First-principles data

Within AM05+U, FeVO3 (R3c) is found to have a theoretical band gap of 0.4 eV. MgBeZn2S4 (R3m) (+1.2% uniaxial strain along [1-100]) was studied in PBEsol, where its atomic volume equals 19 Å³/atom. TaNb2N3 (Cm) was studied in LAK (remark: doubtful: it includes the strain energy of another functional's geometry), where its ΔEf equals -1.3 eV/atom. Within PBEsol, Hf2Ta3Nb2C7 (I4mm) (-2% biaxial strain in the (001) plane) is found to have an atomic volume of 11 Å³/atom. A nanosheet of WMo2SnTe8 (+2.25% in-plane uniaxial strain perpendicular to the shortest lattice vector, other dimensions fixed) was studied in PBE+D3(BJ) (remark: doubtful), where its electron work function equals 4.6 eV. Ti6O (P-31m) was studied in PBEsol, where its theoretical band gap equals 0.0 eV. MnFe2Pd4Ni5 (P4mm) (-2.4% biaxial strain in the (110) plane) was studied in PBEsol, where its atomic volume equals 12 Å³/atom. ordered ZnS0.2Se0.8 (R3m) (-0.5% (0001) biaxial strain) was studied in PET-MAD-S 1.6+D3(BJ) (machine-learned potential), where its atomic volume equals 22 Å³/atom. Experimentally, unstrained Mg (hcp, P63/mmc) has a highest zone-centre phonon of 7.23 THz (290 K, Γ3+ mode, from force-constant fit to measured phonon data). Within PET-OMAD-S (machine-learned potential), hcp magnesium (P6_3/mmc) (-1.5% (10-10) biaxial strain) (remark: without LO-TO splitting) is found to have a highest Γ-point phonon frequency of 264 cm-1. A nanosheet of arsenic (As) was studied in PET-OMat-S (machine-learned potential) (remark: without LO-TO splitting), where its highest Γ-point phonon frequency equals 299 cm-1. ε-iron (+1.5% (10-10) biaxial strain) was studied in SevenNet-0 (machine-learned potential) (remark: without LO-TO splitting), where its highest Γ-point phonon frequency equals 163 cm-1. vacancy-ordered double perovskite cesium hexachloroplumbate(IV) (Fm-3m) (uniaxial ε_[111] = +2.25%, ε⊥ = 0) was studied in PBE+D3(BJ), where its electron band mass equals 0.67 m_0. Within LDA, ScSb3STe5 (R3m) is found to have a hole conductivity effective mass (directional harmonic mean) of 0.144 m_0. In the lab, Pt2Sn3 (P63/mmc) shows a = 4.335, c = 12.961 Å (D5_b). Pt2Sn3 (P63/mmc) was studied in PBEsol, where its a-axis length equals 4.357 Å, its c-axis lattice parameter equals 13.00 Å, its theoretical density equals 11.60 g cm⁻³ and its average nearest-neighbor distance ⟨dNN⟩ equals 2.723 Å. ordered Ba0.5Ca0.5HfO3 (P4/mmm) was studied in PBE, where its theoretical band gap equals 3.7 eV. Within PBE, Cr4MnBi2 (I4/mcm) is found to have a net magnetization of 0.8 μ_B/atom. W2TiReS8 (P3m1) (uniaxial strain ε = +2% along [11-20]) was studied in PBEsol, where its largest local magnetic moment (spin contribution) equals 0.323 Bohr magnetons. Measurements on GaSb (beta-Sn type) find a bulk modulus of 58.8 GPa (high-pressure phase, extrapolated to zero pressure, EDXD). wurtzite gallium antimonide (P6_3mc) was studied in AM05, where its bulk modulus B equals 46 GPa. Within r²SCAN, ordered Ge1.5Si1.5N4 (Cc) is found to have a minimum first-shell distance around Si of 1.714 Å and a d_max from Si to its first coordination shell of 1.764 Å. Within SCAN, LuAP (LuAlO3) (R3m) is found to have an atomic volume of 11 Å³/atom. Within HSE06@PBE, a nanosheet of indium(III) selenide (In2Se3) is found to have a valence band maximum below the vacuum level of 6.7 eV. Within PET-MAD-S 1.6 (machine-learned potential), KSnPBr2 (P-6m2) is found to have a Hill shear modulus of 13.99 GPa, a Hill-averaged Young's modulus of 36.09 GPa, a C11 of 45.82 GPa, a C12 of 26.27 GPa, a C13 of 11.51 GPa and a C33 of 67.83 GPa. Within PBEsol, ordered Cd0.5Zn0.5Ga2O4 (F-43m) (10 GPa) is found to have an a-axis length of 8.362 Å, a theoretical density of 6.641 g cm⁻³, an average nearest-neighbor distance ⟨dNN⟩ of 1.970 Å, a minimum first-shell distance around O of 1.956 Å, a d_max from O to its first coordination shell of 2.063 Å and a volume change of -4.886 %. Within PET-OMat-S (machine-learned potential), In6AlP5As2 (R3m) is found to have a Hill shear modulus of 30.42 GPa, a Hill-averaged Young's modulus of 77.58 GPa, a C11 of 103.4 GPa, a C12 of 37.08 GPa, a C13 of 30.75 GPa and a C33 of 113.4 GPa.